Within B3LYP-D4/C-PCM, the first transition state in the aqueous cleavage of the Hf-O bond of Hf(OH)3-OTi(OH)3 (a cluster model of doped or mixed HfO2) by H3PO4 (3 further explicit waters, etchant at 1 mol/L, a path on which the metal first binds the new group; at this point: Hf-O forms) is found to have a Hf–O distance to the leaving group of 2.033 Å, a magnitude of the imaginary wavenumber of 34 cm-1, a length of the forming Hf–O bond of 3.400 Å and an angle θ between the incipient bond and the bond to the leaving group (LG) of 74 deg.
Within rev-vdW-DF2, cyclo[CCCHCHCH](ads) on Al3Ta(110), Al-terminated is found to have a net charge of the adsorbed species by Bader analysis of -2.44 e, a ΔWF on adsorption, 1.4 nm² per adsorbate of -0.14 eV and a maximum harmonic vibrational wavenumber of the adsorbate of 3108 cm-1.
Within DFT (r2SCAN), zb-GaN with 6.25% of the cations replaced by Mg and 2.08% of the N sites left vacant for charge compensation (0 GPa, Ga45Mg3N47 quasirandom supercell, single configuration) (remark: not checked against measurements) is found to have a lattice constant a of 4.521 Å.
Within r2SCAN+rVV10, (La, Nb) co-doped monoclinic ZrO2 (P21/c) with 12.5% La and 12.5% Nb on the cation sites (0 GPa, Zr24La4Nb4O64 quasirandom supercell, single configuration) is found to have an average clamped static dielectric constant of 23.7, a lowest principal static dielectric constant at constant strain of 18.4, a middle eigenvalue of the static dielectric tensor at fixed strain of 25.1 and a maximum principal value of the clamped static dielectric tensor (constant strain) of 27.5.
Within r2SCAN+rVV10//rev-vdW-DF2, layer of C adatoms on the (100) surface of TiN with mixed N-Ti termination (in-plane cell area 1.07 nm²) (remark: not checked against measurements) is found to have an adlayer formation energy per adsorbate at 0.9/nm², with gaseous CH4 and H2 as reference states of 3.34 eV and an adlayer formation energy per adsorbate at 3.7/nm², with gaseous CH4 and H2 as reference states of 3.36 eV.
Within r2SCAN+rVV10, anatase TiO2:Ga,H (1 Ga replacing Ti, 1 interstitial H, 8-formula-unit cell) (most stable arrangement identified, P1 cell fully relaxed at 0 GPa, ideal anatase axis convention with a ≤ b) (remark: not checked against measurements) is found to have an a of 3.767 Å, a cell length b of 3.775 Å, a unit-cell edge length c of 9.583 Å, a cell volume per formula unit of 34.06 Å³ and a maximum lattice angle deviation from 90° of 0.3 deg.
the reaction Rh(acac)(CO)2* + O* → Rh(CH3C(O)CHC(CH2)O)(CO)2* + OH* on Rh(111) (acac: acetylacetonate) was studied in r2SCAN+rVV10//rev-vdW-DF2 (remark: the same calculation in rev-vdW-DF2 missed its lab check; the barrier may be too low, as DFT didn't follow the whole path; the slab's lower magnetic state isn't used), where its ETS − EIS, with the reactants adsorbed separately as the initial state equals 0.97 eV.
N occupying the oxygen site in amorphous 2:3:1 In-Ga-Zn oxide (charge 0, with N bonded to Ga at 1.88 Å, Zn at 1.98 Å, In at 2.19 Å, In at 2.21 Å) was studied in DFT (r2SCAN) (remark: a learned potential made the glass), where its Bader charge q_Bader of that N equals -1.32 e.
Within HSE06 on r2SCAN geometries, a Zn atom (neighbours O at 1.96, 1.99 and 2.05 Å; H at 1.65 Å; nearest metal Zn at 3.02 Å; 1.65 Å from the defect) at an O vacancy holding one H (charge 0; as H on metal; the missing O was bonded to 2 In and 2 Zn; nearest metals Zn at 2.0 Å, In at 2.1 Å, In at 2.4 Å, Zn at 3.0 Å and Zn at 3.1 Å) in In-Zn-O in the amorphous phase (In:Zn at. ratio 1:3) (remark: a learned potential made the glass; this form is never the stable one in HSE06) is found to have a s-like net spin within the atom's PAW radius of 0.012 electrons, a p component of the local spin magnetization in the PAW sphere of 0.015 electrons and a local d spin magnetization in the PAW sphere of 0.005 electrons.
the reaction Ir(CH2CHCH2)(CO)3* → Ir(CO)3* + CH2CHCH2* on Si-terminated IrSi(011) (axes b < a < c) was studied in rev-vdW-DF2 (remark: this method missed its lab check), where its transition-state energy relative to the adsorbed reactant equals 0.30 eV and its transition-state energy relative to the gas-phase reactant equals -2.63 eV.
Within RPA@PBEsol//r2SCAN+rVV10, dried amorphous SiO2 with strained, exposed Si sites, 1.4 free OH/nm² and adsorbed HfCl4 (molecular adsorption, coverage 0.69 nm⁻²) (remark: not checked against measurements; one small patch, and a learned potential made the glass; the surface is metastable, as it has a lower form; at best metastable, as a reacted form is lower in r2SCAN+rVV10) is found to have an adsorbate binding energy Eb (more negative = stronger binding) of -1.02 eV.
The reaction [C5H7O2]* + HfCp2Me2 → Me* + [C5H7O2]Hf(C5H5)2Me (HfCp2Me2 = bis(cyclopentadienyl)dimethylhafnium) at a full inhibitor layer of acetylacetone (enol) (bound by Hacac + NH2* → C5H7O2* + NH3; 3.4 per nm²) on amorphous Si3N4 with 4.3 NH2 and 4.3 NH per 100 Å² of surface (1.16 nm² supercell, gas pressure 10 Pa) was studied in transition-state theory on rev-vdW-DF2//r2SCAN+rVV10 (remark: not checked against measurements; from a constrained structure, not a true saddle; its edge-sharing tetrahedra may be unusually reactive; one patch of a glass that a learned potential made; the slab has a lower form; with estimated vibrations), where its Arrhenius activation energy at 250 °C, relative to the adsorbed state equals 5.16 eV, its decadic logarithm of the rate coefficient in s⁻¹ for reaction out of the adsorbed state at 250 °C equals -38.8 and its log10 of the reaction probability per surface collision at 250 °C equals -51.3.